[r2SCAN] Ir2Sr13(011) slab (space group No. 2): surface energy = 0.37 J/m²
[RPBE] Pd6S (space group P-31c), (0001) surface: work function = 5.12 eV
[r2SCAN] La2O2Te (space group No. 139): bulk modulus = 72 GPa
[r2SCAN] BiO4W (space group No. 63): bulk modulus = 143 GPa
[r²SCAN+rVV10] BSc3Tl (space group No. 221): magnetic moment = 0.00 μB per atom
[PBEsol] Hf3N4Y (space group No. 194): density = 11.77 g/cm³, energy above competing phases = 27 meV/atom, states at Fermi level = 0.27 per eV per atom
[r²SCAN+rVV10] ilmenite BiNaO3 (space group No. 148): density = 6.61 g/cm³, energy above competing phases = -11 meV/atom, cohesive energy = 3.77 eV/atom; vs observed: density 6.5 g/cm³ (given as relative density)
[HSEsol] Cs16Ag7Nd8MgBr48 (space group Fm-3m): formation energy = -1.75 eV per atom
[r2SCAN] Al3Sb3Zr10 (space group No. 42): density = 6.59 g/cm³, energy above competing phases = 4 meV/atom, cohesive energy = 5.38 eV/atom, states at Fermi level = 0.58 per eV per atom
[r2SCAN] SrNH (space group Pnma): depth of the self-trapped hole's level = 0.90 eV, hole self-trapping energy = 0.079 eV
[r2SCAN] Pd5SnY (space group No. 123): density = 9.76 g/cm³, energy above competing phases = 17 meV/atom, cohesive energy = 4.70 eV/atom, states at Fermi level = 0.18 per eV per atom
[r²SCAN+U] Cu2NbO8Sr2Y (space group No. 123): largest atomic moment = 0.61 μB, magnetisation = 0.00 T, lead of parallel spins over the best other order = -176 meV per magnetic atom
[HSE06] NaV3O8 (space group P21/m): theoretical least direct gap = 3.36 eV
[HSE06] Bi15Mg32SbO72 (space group P3): theoretical band gap = 2.90 eV
[a learned potential, on slabs that it relaxed and DFT didn't] triclinic CaO5Si2: mean surface energy of the equilibrium shape, from slabs that a learned potential relaxed and DFT didn't = 1.17 J/m², share of the equilibrium shape on its main form of face, from slabs that a learned potential relaxed and DFT didn't = 29 %, flatness of the equilibrium shape, from slabs that a learned potential relaxed and DFT didn't = 1.377, elongation of the equilibrium shape, from slabs that a learned potential relaxed and DFT didn't = 1.11, sphericity of the equilibrium shape, from slabs that a learned potential relaxed and DFT didn't = 0.89
[r2SCAN] FO4PSn (space group No. 62): density = 4.31 g/cm³, energy above competing phases = -5 meV/atom, cohesive energy = 4.99 eV/atom
[r2SCAN] BCd2Rh2 (space group No. 63): magnetic moment = 0.00 μB per atom
[r2SCAN] GaHf2NZr (space group No. 63): shear modulus = 104 GPa, Young's modulus = 258 GPa
[HSE06] AgCr3O8 (space group No. 12): theoretical least direct gap = 2.89 eV, density = 3.86 g/cm³, energy above competing phases = 52 meV/atom
[r2SCAN] Ge2O48Si21Tc(11-1) slab (space group No. 1): surface energy = 1.26 J/m²
[r2SCAN] BPb3Zr5(11-20) slab (space group No. 193): surface energy = 1.36 J/m²
[r2SCAN] MgSb4Si2Zn (space group No. 82): magnetic moment = 0.00 μB per atom
[GW (G0W0 from r²SCAN)] F40Sb7Ta (space group No. 2), start: r²SCAN: theoretical band gap = 8.26 eV
[r2SCAN] Pt2Ru (space group No. 71): density = 18.41 g/cm³, energy above competing phases = 46 meV/atom, cohesive energy = 5.86 eV/atom, states at Fermi level = 1.24 per eV per atom